DFT results

monoclinic hafnium dioxide (P2$_{1}$/c), In-vacancy pair (InHf–VO), charge +2, spin 1/2, on the O site with 3 Hf at a mean 2.08 Å, about C1 symmetry, nucleus: Hf with 7 O at 2.04 to 2.26 Å, 4.56 Å from the atom with the most spin by r2SCAN on HSE06 geometries => site spin magnetisation (Voronoi-cell integration) 0.002 electrons
MgO (Fm-3m), P on O's site, charge +2, spin 1/2, about C2 symmetry, nucleus: P with 1 O at 1.74 Å and 4 Mg at 2.24 to 2.41 Å, part of the defect and with the most spin by PBEsol on HSE06 geometries (remark: this charge is never the stable one) => site spin magnetisation (Voronoi-cell integration) 0.515 electrons
diamond cubic silicon (Fd-3m), Si self-interstitial ($\mathrm{Si_{i}}$), charge -1, spin 1/2, about C2v symmetry, nucleus: Si with 4 Si at 2.35 to 2.36 Å, 5.99 Å from the atom with the most spin, mean of 4 alike by HSE06 (remark: probably depends on the cell's size; sensitive to the k-mesh) => site spin magnetisation (Voronoi-cell integration) 0.001 electrons, s-orbital spin population in the atom's PAW sphere 0.001 electrons
β-silicon nitride (P6$_{3}$/m), C interstitial ($\mathrm{C_{i}}$), charge -1, spin 1/2, about Cs symmetry, nucleus: Si with 5 N at 1.76 to 1.94 Å, 1.9 Å from the atom with the most spin by r2SCAN on HSE06 geometries => site spin magnetisation (Voronoi-cell integration) -0.009 electrons